{"compound": "tetragonal FeO6ReSr2", "system": "Sr-site K (K_Sr), 1 in every 6 substituted", "method": "r2SCAN", "remark": "doubtful", "mean density of states in a window of roughly ±0.4 eV centred on EF [states/eV per atom]": 0.216, "spin polarization around the Fermi energy [%]": -98.13, "total spin magnetic moment of the cell [μ_B]": 10, "max. atomic spin moment ms [μ_B]": 3.852}
{"compound": "HfTa5C6", "space_group": "P4/mmm", "system": "Si substituting for C (site 3 of 4), 1 in 24", "method": "r2SCAN", "mean density of states in a window of roughly ±0.4 eV centred on EF [states/eV per atom]": 0.289}
{"compound": "La3Ni8Sn", "space_group": "Cm", "system": "neutral Sn-on-Ni antisite (site 3 of 4), 36-atom cell", "method": "HSE06", "mean density of states in a window of roughly ±0.4 eV centred on EF [states/eV per atom]": 0.496}
{"compound": "Ca-Ir-Rh compound Ca2IrRh3", "space_group": "R-3m", "system": "neutral missing Rh atom (v_Rh), 24-atom supercell", "method": "r²SCAN-L", "remark": "doubtful: the average over energy may be far from the value at the Fermi level itself, and can even change the other way", "mean density of states in a window of roughly ±0.4 eV centred on EF [states/eV per atom]": 0.934}
{"compound": "lanthanum tungsten carbide LaW8C9", "space_group": "R3m", "system": "far configuration", "method": "HISS", "mean density of states in a window of roughly ±0.4 eV centred on EF [states/eV per atom]": 0.261}
{"compound": "B11 TiAu", "space_group": "P4/nmm", "method": "GAM", "mean density of states in a window of roughly ±0.4 eV centred on EF [states/eV per atom]": 0.592}
{"compound": "AlAs3Ga5N3", "space_group": "P31m", "method": "r2SCAN", "mean density of states in a window of roughly ±0.4 eV centred on EF [states/eV per atom]": 0.107}
{"compound": "Ir-Al compound IrAl3", "space_group": "P63/mmc", "system": "Ir-site Ta (Ta_Ir), with 25% tantalum", "method": "SG4", "mean density of states in a window of roughly ±0.4 eV centred on EF [states/eV per atom]": 0.295}
{"compound": "Pd12AgSn3", "space_group": "P4/mmm", "system": "Cd substituting for Sn (site 1 of 2), 1 in 6", "method": "optPBE-vdW", "mean density of states in a window of roughly ±0.4 eV centred on EF [states/eV per atom]": 0.758}
{"compound": "titanium indium nitride Ti3InN", "space_group": "C2/m", "system": "In-site Pb (Pb_In), 1 in every 6 substituted", "method": "r2SCAN", "mean density of states in a window of roughly ±0.4 eV centred on EF [states/eV per atom]": 0.627}
{"compound": "HfPtSe2Te2", "space_group": "P-3m1", "system": "Te-site Bi (Bi_Te), 1 in every 8 substituted", "method": "r²SCAN+rVV10", "mean density of states in a window of roughly ±0.4 eV centred on EF [states/eV per atom]": 0.223}
{"compound": "lanthanum rhodium zinc germanide La2Rh3ZnGe4", "space_group": "P-4m2", "system": "neutral missing Ge atom (v_Ge) (site 3 of 3), 30-atom supercell", "method": "BEEF-vdW", "mean density of states in a window of roughly ±0.4 eV centred on EF [states/eV per atom]": 0.626}
{"compound": "Y3Au3Ag3In2Ga", "space_group": "Imm2", "method": "HSE06", "mean density of states in a window of roughly ±0.4 eV centred on EF [states/eV per atom]": 0.298, "ΔH_mix relative to YAuAgIn (F-43m) and YAuAgGa (F-43m) [meV per atom]": 1.353}
{"compound": "gamma-AlTi", "system": "Al-site Cu (Cu_Al), 1 in every 16 substituted", "method": "HSE06", "mean density of states in a window of roughly ±0.4 eV centred on EF [states/eV per atom]": 0.610}
{"compound": "BiCCaLa2", "space_group": "P4/mmm", "system": "C-site B (B_C), with 16.7% boron", "method": "vdW-DF-cx", "mean density of states in a window of roughly ±0.4 eV centred on EF [states/eV per atom]": 0.570}
{"compound": "PtPd2Ni5Si4", "space_group": "Pm", "system": "Ga substituting for Si (next to 5 Ni, 2 Pd and 2 Pt), 1 in 8", "method": "HSE06", "mean density of states in a window of roughly ±0.4 eV centred on EF [states/eV per atom]": 0.174}
{"compound": "Ba-Sr-In compound Ba3Sr2In4", "space_group": "P-3m1", "system": "Sr-site K (K_Sr), 1 in every 8 substituted", "method": "PBEsol", "mean density of states in a window of roughly ±0.4 eV centred on EF [states/eV per atom]": 0.761}
{"compound": "CrPdAs", "space_group": "P-62m", "system": "P substituting for As (next to 6 Cr and 3 Pd), 11.1% P", "method": "r2SCAN", "mean density of states in a window of roughly ±0.4 eV centred on EF [states/eV per atom]": 0.237, "spin polarization around the Fermi energy [%]": 20.89, "total spin magnetic moment of the cell [μ_B]": 28.52, "max. atomic spin moment ms [μ_B]": 3.197}
{"compound": "calcium lanthanum nitride Ca2LaN2", "space_group": "R-3m", "method": "r²SCAN+D4+SOC", "mean density of states in a window of roughly ±0.4 eV centred on EF [states/eV per atom]": 0.173}
{"compound": "Hf-Zr-Al compound HfZr12Al3", "space_group": "P4/mmm", "method": "r2SCAN", "mean density of states in a window of roughly ±0.4 eV centred on EF [states/eV per atom]": 0.993}
{"compound": "GeSi10Sn3", "space_group": "Cm", "system": "neutral Ge-on-Si antisite defect (Ge_Si) (site 2 of 10), 42-atom supercell", "method": "r²SCAN+SOC", "mean density of states in a window of roughly ±0.4 eV centred on EF [states/eV per atom]": 0.083}
{"compound": "Fe-Co-Pd-Ni compound Fe6Co4PdNi", "space_group": "P4mm", "method": "HISS", "remark": "doubtful: it relaxed to a cell whose proportions differ from the given one's by over 8%", "mean density of states in a window of roughly ±0.4 eV centred on EF [states/eV per atom]": 0.143, "spin polarization around the Fermi energy [%]": 54.46, "max. atomic spin moment ms [μ_B]": 3.595}
{"compound": "NiPt7Al4", "space_group": "Pm", "method": "vdW-DF2", "mean density of states in a window of roughly ±0.4 eV centred on EF [states/eV per atom]": 0.414}
{"compound": "AlB2-type B2Sc", "method": "HSE06", "mean density of states in a window of roughly ±0.4 eV centred on EF [states/eV per atom]": 0.219}